Simulation summary

compound; space group; system; theory; remark; result
MgO; -; defect pair of a Mg-site vacancy and an Al dopant on a Mg site (V_Mg–Al_Mg), charge +1, spin 1, about C2v symmetry, nucleus: O with 6 Mg at 2.08 to 2.16 Å, 2.93 Å from the atom with the most spin, mean of 4 alike; hybrid DFT (HSE06); -; "principal component of A(¹⁷O) with the smallest absolute value 1.47 MHz; principal component of A(¹⁷O) with the second-largest magnitude 1.49 MHz; oxygen-17 hyperfine interaction tensor eigenvalue farthest from zero -6.49 MHz; core-polarization contribution to the ¹⁷O isotropic hyperfine coupling constant 2.13 MHz"
InGaZnO₄ (amorphous); -; "O atom (bonded to 2 In and 1 Zn; to 3 In and 1 Zn without the defect; 3.85 Å from the defect) at an O vacancy with one H 4.0 Å away (charge -1; as H on metal; the missing O was bonded to 1 In, 1 Ga and 1 Zn; the metals nearest to the vacant site are Ga at 1.4 Å, In at 1.7 Å, Zn at 2.2 Å, Zn at 3.3 Å and In at 3.5 Å)"; DFT (r2SCAN); "not checked against measurements; a learned potential made the glass; metals trap two of the electrons, and in HSE06 such forms are almost never as stable as charge +1; without the cell's charged background, about 0.2 eV higher per unit of positive charge; with the core hole its sign may differ"; "initial-state O 1s core-level shift (CLS) from the mean O binding energy in the defect-free film -0.35 eV; ΔE_B(O 1s, initial state) with respect to the same site in the defect-free cell -0.14 eV"
ZnMgSe₂; P4̄m2; Y dopant on a Zn site (Y_Zn), ordered alloy, chemical potentials referenced to the elemental phases; r²SCAN+rVV10 with HSE06 band edges; not checked against measurements; "formation energy with the Fermi level at midgap -2.22 eV; ground-state defect charge for E_F − E_V = E_g/2 1 e"
ZrHfO₄; Pc; defect pair of an Al dopant on a Zr site and an Al dopant on a Zr site (Al_Zr–Al_Zr), polar orthorhombic phase, Hf and Zr in alternate (001) planes, charge -1, spin 1/2, about C1 symmetry, nucleus: Al with 6 O at 1.87 to 2.04 Å, part of the defect, 1.87 Å from the atom with the most spin; PBEsol on HSE06 geometries; this charge is never the stable one; "²⁷Al nuclear quadrupole coupling constant (NQCC) -5.84 MHz; local spin population from Voronoi analysis -0.006 electrons"
reaction Ru(EtCp)(dmpd)* → Ru(EtCp)* + dmpd* on Ru(10-15) precovered with 5.9 CO per nm²; -; 1.69 nm² cell, dmpd: 2,4-dimethylpentadienyl; RPBE//rev-vdW-DF2; "the barrier may be too high, as the path starts above the reactants' lowest state; only an estimate, as no saddle converged; the reactant is unbound in this method, so this means little; the top lies below the separated reactants or products"; forward activation barrier from the adsorbed reactant -0.12 eV
missing O atom with S added, near the boundary of amorphous Al₂O₃ on amorphous In₃GaZn₂O₈; -; 0.4 Å deep in a-Al₂O₃, measured from interface 1; DFT (r2SCAN); "one site in one model; the glass itself may hold the carrier; the passivant doesn't stay bonded at the defect; its depth differs with its charge; the same calculation in HSE06 missed its lab check"; "ε(+6/+4) − E_VBM, a-In₃GaZn₂O₈ 0.19 eV; ε(+4/+2) − E_VBM, a-In₃GaZn₂O₈ 0.73 eV; ε(+4/0) − E_VBM, a-In₃GaZn₂O₈ 0.80 eV"
AlGa₃P₄; P4̄3m; Sr dopant on a Ga site (Sr_Ga), alloy with an ordered atomic arrangement; DD-RSH-CAM; "a charge may not be stable; this method missed its lab check"; most positive stable charge state 1 e
antipolar o-ZrO₂ (Pbca) with 6.25% Nd cation substitution compensated by 1.56% vacancies on the O sublattice; -; coherent with the (001) plane of the polar phase at -2% biaxial strain, in its own most stable orientation, one SQS supercell (Zr₃₀Nd₂O₆₃); r²SCAN+rVV10; -; "cell volume divided by the number of cation sites 34.21 Å3; average in-plane stress (positive = tensile, negative = compressive) 0.0 GPa"
gaseous WCp; -; name: (cyclopentadienyl)tungsten; binary-encounter-Bethe (BEB) theory on G0W0 levels//ωB97X-D3(BJ); "not checked against measurements; a ground state's spin is unsure; a structure keeps a stray imaginary mode"; "k_ion (Maxwellian electrons, k_BT = 2 eV) 3.1e-15 m³/s; k_ion (Maxwellian electrons, k_BT = 3 eV) 1.3e-14 m³/s; k_ion (Maxwellian electrons, k_BT = 5 eV) 5.3e-14 m³/s; k_ion (Maxwellian electrons, k_BT = 10 eV) 1.9e-13 m³/s"
otherwise adsorbate-free Ge(001)-(2×1); -; "reaction SbH* → Sb* + H* (decomposition of an adsorbed fragment; the group's H moves to a surface Ge atom that is two bonds from its site) bridging the two atoms of one dimer (Ge and Ge), cell cross-section 2.56 nm² parallel to the surface"; r²SCAN+rVV10; -; "d(H–Ge) at the TS (bond formed) 1.65 Å; d(Sb–H) at the TS (bond cleaved) 2.50 Å; lower bound on the magnitude of the imaginary frequency at the transition state 459 cm^-1"
near-interface N_O in an a-Al₂O₃/a-InGaZn₄O₇ stack; -; z = 2.2 Å into a-InGaZn₄O₇ (z = 0 at interface 1), bonding neighbors: 4 Zn; hybrid DFT (HSE06); "one site in one model; this method missed its lab check"; Fermi-contact term A_iso for N-14, atom of highest spin density, q = +3 16.3 MHz
amorphous Ta2O5 with 4.7 OH per nm²; -; "surface O atom (bonded to 2 Ta, and to Hf of the adsorbate; 1.9 Å below the adsorbate-free surface's top heavy atom) beside reacted Hf(NMe2)4 (turned into C8H26HfN4 (with H2 from the slab, on O)), coverage 0.79 per nm²"; HSE06 ΔSCF on r²SCAN+rVV10 geometries; "its lab check passed, but had no case like this; one small patch, and a learned potential made the glass; the surface is metastable, as it has a lower form; other products may be lower"; "O 1s core ionization energy (relative to the vacuum level of the surface with no adsorbate, calibrated using one experimental peak) 535.30 eV; O 1s binding energy shift relative to the substrate peak -0.02 eV"